According to HSE06, a neutral iridium antisite on the nickel site in NiIrCa (C2/m, #12) (36-atom cell, from the pure elements) (remark: doubtful: it includes the strain energy of another functional's geometry) has a defect formation energy of -0.63 eV.
According to r2SCAN, a RhNaF6(001) slab (Fm-3m, #225) (4.2 Å film) has an electron affinity of 7.47 eV.
At the PET-OMat-S (machine-learned potential) level, a neutral S vacancy (4-fold site) in Fe2TlS3 (Cmcm) (24-atom cell, from the pure elements) shows a defect formation energy of 3.01 eV.
According to SG4, tin substituting for phosphorus (site 1 of 4) in Ga4HgP4Se (Cm, #8) (1 in 12) has a substitution energy of 1.53 eV.
At the r2SCAN level, the neutral calcium vacancy in a sheet of CaPS3 (40-atom cell) shows a net spin moment of the cell of 2 μB and a largest spin moment on one atom of 0.208 μB.
According to PBEsol, a scheelite-type VScO4(001) slab (I41/a, #88) (10.5 Å film) has an electron affinity of 5.35 eV.
According to PBEsol, an ordered PbSe0.5Te0.5(11-20) slab (R3m, #160) (8.7 Å film) has an electron affinity of 3.60 eV.
At the MS1 level, Pt2ScGe (Cmcm, #63) shows a density of states within about 0.4 eV of the Fermi level of 0.287 states/eV per atom.
At the BEEF-vdW level, the neutral calcium vacancy in ZnCu3Ca2Ge4 (P-4m2, #115) (30-atom cell, from the pure elements) (remark: doubtful: it includes the strain energy of another functional's geometry) shows a defect formation energy of 2.99 eV.
At the PBEsol level, the neutral titanium vacancy in W2Ti (I4/mmm, #139) (27-atom cell, W-rich) shows a defect formation energy of 4.28 eV.
At the OFR2 level, Sc substituting for Ti in 1T-TiTe2 (P-3m1) (1 in 9) (remark: doubtful: it includes the strain energy of another functional's geometry) shows a substitution energy of -0.85 eV.
At the AM05 level, wurtz-stannite CdAg2SiS4 (remark: doubtful: it includes the strain energy of another functional's geometry) shows an energy of formation of -0.41 eV/atom.
At the WC level, a PtRhRu2(110) slab (P4mm, #99) (3.8 Å film) shows a work function of 5.12 eV.
According to PBEsol, a neutral gallium antisite on the zinc site (site 2 of 2) in GaZn2Ir4Mg (P4/mmm, #123) (32-atom cell, from the pure elements) has a defect formation energy of -1.02 eV.
According to r2SCAN, a CoZrScSi2(001) slab (C2/m, #12) (8.2 Å film) has a density of states within about 0.2 eV of the Fermi level of 0.922 states/eV per atom.
According to PET-OMat-S (machine-learned potential), sodium substituting for zirconium (8-fold site) in Zr3GeO8 (I-42m, #121) (1 in 6) has a substitution energy of 11.36 eV.